Relaxed structures from a DFT study of interstitial N at the threading edge (a-type) dislocation in AlN (P63mc)

They can include metastable forms and reference structures, such as a clean host or a free molecule. Learned potentials proposed many of the starting structures, and made any amorphous part.

The defect in the dipole's cell (Al340N341, charge -3), relaxed in r2SCAN:
681
Lattice="26.4386 0 -0.0002 1.6211 26.9622 -0.0001 0 0 9.9566" pbc="T T T"
Al 14.922 14.048 0
Al 11.989 14.23 -0.001
Al 16.468 16.73 0.005
Al 13.511 16.889 0.004
Al 18.126 19.399 0.011
Al 15.113 19.545 0.011
Al 12.063 19.643 0.003
Al 16.912 22.144 0.01
Al 13.72 22.277 0.003
Al 15.439 24.856 0.002
Al 21.057 19.199 0.086
Al 20.146 21.959 0.234
N 21.723 20.996 0.263
N 23.584 18.961 1.706
N 9.003 9.053 1.829
N 23.702 13.543 1.835
N 22.24 16.169 1.776
N 25.123 16.327 1.804
N 1.571 16.623 1.847
N 26.405 19.249 1.809
N 24.03 21.79 1.836
N 22.15 0.141 1.886
N 18.869 0.219 1.9
N 25.455 0.227 1.885
N 2.349 0.403 1.891
N 15.536 0.419 1.904
N 5.671 0.582 1.898
N 12.236 0.59 1.907
N 8.957 0.669 1.905
N 20.545 2.822 1.893
N 23.778 2.813 1.89
N 0.61 2.905 1.892
N 17.29 2.924 1.901
N 3.929 3.077 1.897
N 13.981 3.111 1.905
N 7.288 3.293 1.903
N 10.635 3.314 1.908
N 18.993 5.525 1.896
N 22.173 5.47 1.89
N 25.359 5.496 1.889
N 2.143 5.611 1.895
N 15.782 5.66 1.905
N 5.436 5.828 1.907
N 12.494 5.887 1.915
N 8.986 6.245 1.938
N 20.662 8.184 1.883
N 23.726 8.161 1.878
N 26.783 8.236 1.878
N 17.622 8.3 1.889
N 3.35 8.418 1.879
N 14.641 8.493 1.889
N 6.234 8.708 1.862
N 11.777 8.775 1.865
N 22.208 10.865 1.866
N 25.199 10.895 1.862
N 19.23 10.966 1.877
N 1.712 11.067 1.869
N 16.297 11.169 1.888
N 4.616 11.326 1.871
N 13.395 11.399 1.883
N 7.504 11.597 1.864
N 10.497 11.622 1.867
N 20.744 13.61 1.856
N 26.628 13.714 1.85
N 17.838 13.849 1.884
N 3.092 13.972 1.864
N 14.925 14.062 1.889
N 6.012 14.206 1.87
N 11.996 14.245 1.883
N 9.002 14.297 1.877
N 19.364 16.511 1.876
N 16.452 16.735 1.894
N 4.503 16.846 1.866
N 13.505 16.899 1.892
N 7.494 16.963 1.878
N 10.509 16.979 1.886
N 20.968 19.072 1.94
N 18.057 19.391 1.896
N 2.906 19.481 1.856
N 15.079 19.55 1.901
N 5.932 19.612 1.877
N 12.05 19.645 1.895
N 8.991 19.667 1.887
N 27.45 22.036 1.882
N 16.815 22.148 1.906
N 4.211 22.197 1.886
N 7.387 22.301 1.89
N 10.544 22.328 1.897
N 13.688 22.276 1.903
N 22.078 24.436 1.883
N 25.49 24.496 1.858
N 2.411 24.703 1.879
N 18.685 24.72 1.902
N 5.705 24.869 1.89
N 15.419 24.852 1.91
N 8.953 24.965 1.897
N 12.179 24.96 1.904
N 19.855 22.069 2.05
Al 22.435 20.504 2.163
Al 25.063 18.135 2.348
Al 25.823 21.025 2.272
Al 23.714 15.316 2.426
Al 26.633 15.515 2.441
Al 22.249 17.895 2.392
Al 1.476 18.434 2.447
Al 23.82 23.573 2.397
Al 27.214 23.786 2.447
Al 25.436 26.283 2.448
Al 22.157 1.939 2.467
Al 18.905 2.012 2.476
Al 25.426 2.015 2.468
Al 2.297 2.184 2.473
Al 15.601 2.198 2.482
Al 5.635 2.375 2.478
Al 12.281 2.388 2.483
Al 8.964 2.477 2.481
Al 20.573 4.614 2.477
Al 23.769 4.604 2.474
Al 0.551 4.693 2.475
Al 17.363 4.715 2.482
Al 3.824 4.858 2.481
Al 14.099 4.894 2.488
Al 7.175 5.073 2.508
Al 10.738 5.105 2.504
Al 19.107 7.32 2.483
Al 22.188 7.263 2.477
Al 25.277 7.289 2.476
Al 1.911 7.401 2.481
Al 16.059 7.451 2.49
Al 4.918 7.593 2.487
Al 13.078 7.647 2.494
Al 7.761 7.903 2.495
Al 10.272 7.945 2.503
Al 20.694 9.979 2.476
Al 23.712 9.954 2.47
Al 26.721 10.032 2.471
Al 17.707 10.1 2.485
Al 3.243 10.218 2.476
Al 14.769 10.295 2.488
Al 6.146 10.489 2.478
Al 11.872 10.546 2.486
Al 9.006 10.752 2.481
Al 22.21 12.652 2.459
Al 25.203 12.683 2.455
Al 19.238 12.76 2.477
Al 1.706 12.869 2.464
Al 16.324 12.975 2.487
Al 4.613 13.122 2.472
Al 13.41 13.189 2.489
Al 7.524 13.352 2.482
Al 10.487 13.374 2.488
Al 20.736 15.393 2.455
Al 17.858 15.656 2.486
Al 3.088 15.778 2.46
Al 14.939 15.86 2.492
Al 6.019 15.988 2.475
Al 11.99 16.022 2.491
Al 9.002 16.07 2.485
Al 19.456 18.323 2.505
Al 16.539 18.537 2.496
Al 4.437 18.639 2.464
Al 7.467 18.748 2.478
Al 13.548 18.687 2.493
Al 10.515 18.763 2.487
Al 18.362 21.175 2.496
Al 2.632 21.253 2.46
Al 15.235 21.338 2.488
Al 5.813 21.394 2.472
Al 12.106 21.432 2.486
Al 8.968 21.452 2.48
Al 20.3 23.74 2.493
Al 17.037 23.923 2.478
Al 4.084 23.972 2.463
Al 7.342 24.086 2.473
Al 10.563 24.117 2.48
Al 13.78 24.063 2.484
Al 22.121 26.246 2.46
Al 2.334 26.474 2.464
Al 18.782 26.473 2.476
Al 15.481 26.64 2.482
Al 5.658 26.652 2.471
Al 8.948 26.759 2.476
Al 12.205 26.755 2.481
N 22.217 17.813 4.232
N 25.099 18.074 4.208
N 22.561 20.522 4.226
N 25.813 21.021 4.24
N 7.729 7.822 4.349
N 9.009 10.721 4.338
N 22.205 12.623 4.345
N 25.217 12.654 4.339
N 20.707 15.34 4.337
N 23.723 15.272 4.302
N 26.655 15.479 4.322
N 3.108 15.752 4.35
N 1.481 18.414 4.336
N 23.807 23.656 4.304
N 18.898 2.045 4.387
N 22.158 1.977 4.379
N 25.432 2.052 4.378
N 2.303 2.219 4.383
N 15.597 2.229 4.394
N 5.644 2.408 4.392
N 12.274 2.417 4.399
N 8.964 2.502 4.396
N 20.572 4.632 4.381
N 23.77 4.625 4.378
N 0.552 4.715 4.379
N 17.364 4.733 4.388
N 3.824 4.883 4.387
N 14.102 4.914 4.395
N 7.201 5.113 4.397
N 10.726 5.134 4.402
N 19.11 7.316 4.375
N 22.187 7.263 4.371
N 25.275 7.289 4.368
N 1.901 7.395 4.368
N 16.072 7.44 4.378
N 4.892 7.57 4.365
N 13.11 7.619 4.373
N 10.301 7.848 4.353
N 23.714 9.939 4.358
N 20.688 9.962 4.365
N 26.73 10.014 4.358
N 17.697 10.078 4.374
N 3.253 10.195 4.363
N 14.764 10.272 4.378
N 6.154 10.46 4.359
N 11.869 10.515 4.365
N 19.216 12.727 4.363
N 1.727 12.841 4.351
N 16.309 12.95 4.378
N 4.634 13.095 4.36
N 13.396 13.163 4.376
N 7.537 13.329 4.358
N 10.483 13.351 4.363
N 17.848 15.637 4.379
N 14.927 15.836 4.383
N 6.034 15.968 4.361
N 11.983 16.005 4.377
N 9.006 16.056 4.369
N 19.465 18.321 4.388
N 16.535 18.517 4.393
N 4.446 18.625 4.358
N 7.471 18.741 4.372
N 13.543 18.676 4.388
N 10.514 18.756 4.38
N 18.348 21.154 4.404
N 2.621 21.26 4.366
N 15.234 21.339 4.4
N 5.812 21.401 4.376
N 12.105 21.436 4.391
N 8.968 21.459 4.383
N 20.335 23.812 4.401
N 27.201 23.831 4.362
N 4.087 24.001 4.374
N 17.024 23.952 4.405
N 7.346 24.107 4.382
N 10.563 24.134 4.389
N 13.774 24.081 4.396
N 22.118 26.3 4.381
N 25.44 26.339 4.368
N 2.34 26.514 4.377
N 18.779 26.509 4.394
N 5.666 26.685 4.384
N 15.473 26.671 4.397
N 8.951 26.784 4.389
N 12.201 26.78 4.394
Al 23.569 18.91 4.742
Al 24.015 21.772 4.74
Al 22.153 0.154 4.948
Al 5.423 5.835 4.944
Al 12.514 5.889 4.947
Al 8.994 6.298 4.869
Al 23.707 13.544 4.942
Al 26.634 13.716 4.941
Al 22.241 16.169 4.935
Al 25.118 16.35 4.9
Al 1.559 16.629 4.937
Al 21.104 19.137 4.897
Al 26.32 19.28 4.905
Al 27.318 22.005 4.941
Al 22.11 24.447 4.944
Al 25.462 24.505 4.937
Al 18.874 0.227 4.96
Al 25.447 0.241 4.951
Al 2.338 0.418 4.958
Al 15.549 0.427 4.974
Al 5.666 0.598 4.962
Al 12.242 0.602 4.97
Al 8.958 0.681 4.966
Al 20.546 2.831 4.961
Al 23.778 2.825 4.956
Al 0.606 2.922 4.958
Al 17.294 2.936 4.965
Al 3.923 3.097 4.96
Al 13.989 3.124 4.968
Al 7.287 3.316 4.957
Al 10.637 3.33 4.961
Al 19 5.53 4.964
Al 22.174 5.476 4.961
Al 25.354 5.505 4.958
Al 2.132 5.622 4.957
Al 15.798 5.665 4.963
Al 20.664 8.183 4.965
Al 23.725 8.162 4.961
Al 26.779 8.236 4.961
Al 17.628 8.293 4.971
Al 3.342 8.409 4.964
Al 14.651 8.478 4.974
Al 6.235 8.679 4.96
Al 11.775 8.737 4.966
Al 9.004 8.995 4.951
Al 22.208 10.862 4.959
Al 25.203 10.893 4.955
Al 19.226 10.957 4.969
Al 1.717 11.062 4.957
Al 16.294 11.156 4.974
Al 4.624 11.312 4.962
Al 13.388 11.379 4.976
Al 7.515 11.573 4.967
Al 10.488 11.596 4.972
Al 20.738 13.601 4.958
Al 17.84 13.845 4.971
Al 3.099 13.967 4.953
Al 14.92 14.047 4.979
Al 6.02 14.194 4.965
Al 11.987 14.23 4.978
Al 9.002 14.286 4.972
Al 19.397 16.527 4.971
Al 16.463 16.726 4.983
Al 4.497 16.84 4.958
Al 13.507 16.888 4.984
Al 7.49 16.958 4.969
Al 10.507 16.973 4.977
Al 18.105 19.382 5.014
Al 2.864 19.476 4.955
Al 15.103 19.543 4.991
Al 5.909 19.608 4.965
Al 12.056 19.642 4.982
Al 8.984 19.666 4.974
Al 19.883 22.09 4.989
Al 4.16 22.197 4.957
Al 16.859 22.151 5.008
Al 7.368 22.306 4.967
Al 10.544 22.333 4.975
Al 13.705 22.279 4.984
Al 2.375 24.701 4.954
Al 18.714 24.714 4.998
Al 5.686 24.878 4.96
Al 15.434 24.861 4.977
Al 8.948 24.975 4.967
Al 12.183 24.969 4.973
N 23.643 18.832 6.562
N 24.07 21.857 6.6
N 6.234 8.709 6.84
N 11.778 8.775 6.844
N 9.003 9.053 6.807
N 22.208 10.867 6.845
N 25.198 10.896 6.841
N 1.712 11.066 6.845
N 4.615 11.326 6.849
N 7.505 11.598 6.842
N 10.497 11.623 6.846
N 23.701 13.547 6.816
N 20.746 13.616 6.837
N 26.63 13.71 6.823
N 3.092 13.975 6.842
N 6.012 14.207 6.849
N 22.24 16.192 6.793
N 25.136 16.318 6.771
N 1.57 16.628 6.822
N 4.504 16.848 6.845
N 21.062 19.23 6.777
N 26.377 19.274 6.784
N 2.901 19.481 6.836
N 19.941 22.028 6.777
N 27.378 22.004 6.824
N 4.192 22.192 6.849
N 22.15 0.143 6.865
N 18.87 0.214 6.875
N 25.452 0.228 6.866
N 2.347 0.399 6.869
N 15.541 0.41 6.884
N 5.67 0.58 6.876
N 12.237 0.588 6.885
N 8.957 0.668 6.883
N 20.544 2.822 6.872
N 23.778 2.813 6.868
N 0.61 2.905 6.871
N 17.29 2.923 6.879
N 3.928 3.076 6.875
N 13.983 3.108 6.884
N 7.288 3.292 6.881
N 10.635 3.313 6.886
N 18.993 5.526 6.874
N 22.173 5.47 6.868
N 25.359 5.496 6.868
N 2.143 5.611 6.874
N 15.783 5.66 6.884
N 5.436 5.827 6.885
N 12.495 5.886 6.893
N 8.986 6.244 6.916
N 20.662 8.185 6.862
N 23.725 8.161 6.857
N 26.783 8.236 6.857
N 17.623 8.302 6.868
N 3.35 8.417 6.857
N 14.642 8.495 6.868
N 19.231 10.97 6.857
N 16.299 11.174 6.866
N 13.396 11.4 6.861
N 17.847 13.864 6.864
N 14.929 14.065 6.867
N 11.998 14.246 6.861
N 9.003 14.298 6.855
N 19.394 16.555 6.86
N 16.462 16.743 6.871
N 13.511 16.9 6.87
N 7.495 16.964 6.856
N 10.511 16.98 6.865
N 18.088 19.41 6.889
N 15.096 19.55 6.88
N 5.929 19.61 6.853
N 12.056 19.645 6.873
N 8.992 19.666 6.865
N 16.851 22.147 6.902
N 7.382 22.299 6.865
N 10.546 22.327 6.875
N 13.699 22.274 6.884
N 22.093 24.429 6.861
N 25.477 24.501 6.858
N 2.401 24.693 6.859
N 18.699 24.694 6.898
N 5.701 24.865 6.867
N 15.42 24.851 6.885
N 8.952 24.964 6.875
N 12.18 24.958 6.882
Al 22.955 20.444 7.193
Al 22.156 1.939 7.447
Al 25.425 2.014 7.448
Al 23.712 9.955 7.448
Al 26.721 10.033 7.449
Al 22.211 12.655 7.44
Al 25.204 12.685 7.433
Al 1.708 12.867 7.44
Al 4.613 13.123 7.45
Al 23.724 15.324 7.407
Al 20.739 15.402 7.441
Al 26.641 15.507 7.415
Al 3.088 15.781 7.439
Al 22.256 17.955 7.354
Al 25.091 18.107 7.367
Al 1.465 18.447 7.419
Al 4.434 18.641 7.447
Al 2.588 21.258 7.428
Al 5.803 21.394 7.442
Al 23.808 23.544 7.375
Al 27.201 23.745 7.422
Al 4.079 23.964 7.437
Al 7.341 24.084 7.449
Al 22.12 26.241 7.436
Al 25.434 26.283 7.439
Al 2.329 26.467 7.44
Al 5.656 26.649 7.447
Al 18.904 2.008 7.454
Al 2.296 2.182 7.451
Al 15.604 2.193 7.462
Al 5.635 2.374 7.455
Al 12.281 2.387 7.462
Al 8.964 2.476 7.459
Al 20.572 4.613 7.455
Al 23.768 4.604 7.452
Al 0.551 4.692 7.454
Al 17.363 4.714 7.461
Al 3.824 4.858 7.46
Al 14.1 4.892 7.467
Al 7.175 5.073 7.486
Al 10.739 5.105 7.482
Al 19.107 7.321 7.462
Al 22.188 7.264 7.456
Al 25.277 7.29 7.454
Al 1.911 7.401 7.459
Al 16.059 7.452 7.468
Al 4.919 7.592 7.465
Al 13.079 7.647 7.472
Al 7.762 7.903 7.473
Al 10.273 7.945 7.482
Al 20.695 9.98 7.456
Al 17.708 10.102 7.464
Al 3.244 10.217 7.453
Al 14.771 10.298 7.466
Al 6.146 10.489 7.455
Al 11.873 10.547 7.464
Al 9.006 10.752 7.46
Al 19.241 12.766 7.457
Al 16.331 12.983 7.464
Al 13.413 13.191 7.467
Al 7.524 13.353 7.461
Al 10.489 13.374 7.467
Al 17.878 15.683 7.462
Al 14.949 15.865 7.47
Al 6.02 15.988 7.455
Al 11.994 16.023 7.469
Al 9.004 16.071 7.464
Al 19.548 18.409 7.452
Al 16.566 18.544 7.479
Al 7.466 18.749 7.456
Al 13.559 18.689 7.471
Al 10.519 18.764 7.465
Al 18.454 21.192 7.477
Al 15.256 21.336 7.475
Al 12.113 21.432 7.465
Al 8.967 21.452 7.456
Al 20.34 23.667 7.459
Al 17.033 23.927 7.468
Al 10.564 24.116 7.458
Al 13.782 24.062 7.463
Al 18.792 26.458 7.465
Al 15.483 26.638 7.462
Al 8.947 26.758 7.454
Al 12.205 26.754 7.459
Al 25.666 20.935 7.637
N 23.882 20.452 8.749
N 22.253 17.978 9.23
N 25.194 18 9.242
N 22.187 7.263 9.349
N 25.274 7.289 9.346
N 1.901 7.393 9.346
N 4.893 7.569 9.343
N 7.73 7.821 9.327
N 10.302 7.848 9.331
N 23.712 9.94 9.336
N 20.689 9.966 9.343
N 26.729 10.013 9.336
N 3.256 10.189 9.341
N 6.157 10.457 9.337
N 11.871 10.515 9.344
N 9.011 10.72 9.317
N 22.205 12.632 9.323
N 19.226 12.741 9.342
N 25.214 12.657 9.318
N 1.736 12.825 9.328
N 4.641 13.087 9.337
N 7.54 13.327 9.336
N 10.485 13.351 9.342
N 23.722 15.293 9.278
N 20.728 15.379 9.315
N 26.684 15.441 9.3
N 3.133 15.728 9.327
N 6.045 15.964 9.339
N 9.012 16.054 9.347
N 19.499 18.338 9.348
N 1.581 18.351 9.301
N 4.484 18.62 9.337
N 7.487 18.739 9.349
N 2.77 21.274 9.335
N 5.859 21.404 9.35
N 23.741 23.608 9.318
N 27.245 23.834 9.341
N 18.896 2.044 9.365
N 22.159 1.97 9.359
N 25.429 2.046 9.357
N 2.304 2.223 9.361
N 15.599 2.224 9.372
N 5.646 2.41 9.369
N 12.275 2.416 9.377
N 8.966 2.503 9.374
N 20.573 4.63 9.359
N 23.769 4.623 9.356
N 0.551 4.713 9.358
N 17.363 4.733 9.366
N 3.825 4.884 9.365
N 14.103 4.913 9.373
N 7.202 5.113 9.375
N 10.727 5.133 9.38
N 19.111 7.317 9.354
N 16.073 7.441 9.356
N 13.111 7.619 9.351
N 17.701 10.082 9.352
N 14.765 10.273 9.355
N 16.312 12.952 9.355
N 13.399 13.164 9.354
N 17.854 15.642 9.352
N 14.932 15.838 9.361
N 11.987 16.005 9.355
N 16.548 18.521 9.37
N 13.551 18.677 9.365
N 10.523 18.756 9.358
N 26.315 20.923 9.358
N 18.448 21.184 9.402
N 15.256 21.338 9.379
N 12.116 21.436 9.368
N 8.984 21.459 9.36
N 20.333 23.74 9.387
N 4.111 24.014 9.353
N 17.021 23.953 9.382
N 7.356 24.111 9.36
N 10.568 24.135 9.367
N 13.777 24.081 9.375
N 22.108 26.304 9.356
N 25.435 26.312 9.353
N 2.347 26.525 9.352
N 18.784 26.493 9.374
N 5.672 26.693 9.361
N 15.474 26.668 9.376
N 8.954 26.787 9.367
N 12.203 26.78 9.372
Al 8.994 6.298 9.846
Al 23.719 18.957 9.782
Al 22.151 0.143 9.925
Al 18.869 0.227 9.939
Al 25.444 0.229 9.926
Al 2.343 0.424 9.935
Al 15.554 0.417 9.95
Al 5.67 0.602 9.94
Al 12.244 0.601 9.948
Al 8.96 0.682 9.944
Al 20.546 2.828 9.938
Al 23.777 2.822 9.935
Al 0.604 2.92 9.935
Al 17.294 2.935 9.943
Al 3.924 3.099 9.938
Al 13.991 3.122 9.945
Al 7.288 3.317 9.935
Al 10.638 3.33 9.939
Al 19.001 5.53 9.942
Al 22.174 5.475 9.939
Al 25.353 5.504 9.937
Al 2.131 5.621 9.935
Al 15.798 5.665 9.941
Al 5.424 5.835 9.922
Al 12.515 5.888 9.925
Al 20.664 8.185 9.943
Al 23.724 8.163 9.939
Al 26.778 8.235 9.939
Al 17.63 8.295 9.949
Al 3.343 8.405 9.943
Al 6.237 8.677 9.938
Al 11.775 8.737 9.944
Al 9.005 8.995 9.929
Al 22.208 10.869 9.937
Al 25.201 10.895 9.933
Al 19.229 10.966 9.946
Al 1.721 11.052 9.937
Al 4.627 11.307 9.94
Al 7.516 11.572 9.945
Al 20.749 13.628 9.935
Al 23.703 13.559 9.918
Al 26.645 13.694 9.923
Al 17.842 13.85 9.948
Al 3.107 13.953 9.931
Al 6.023 14.191 9.942
Al 9.004 14.286 9.949
Al 22.256 16.259 9.877
Al 25.155 16.301 9.892
Al 19.397 16.544 9.939
Al 1.588 16.596 9.912
Al 4.508 16.837 9.933
Al 7.496 16.957 9.947
Al 26.462 19.219 9.888
Al 2.908 19.481 9.918
Al 5.932 19.612 9.942
Al 23.483 21.766 9.936
Al 27.537 22.031 9.938
Al 4.238 22.214 9.938
Al 7.394 22.311 9.945
Al 25.462 24.447 9.899
Al 22.068 24.456 9.915
Al 2.397 24.721 9.924
Al 5.7 24.89 9.938
Al 8.955 24.979 9.945
Al 14.652 8.478 9.952
Al 16.295 11.158 9.952
Al 13.389 11.379 9.954
Al 10.489 11.596 9.95
Al 10.511 16.973 9.955
Al 8.994 19.667 9.951
Al 10.555 22.334 9.952
Al 18.735 24.669 9.953
Al 12.187 24.969 9.951
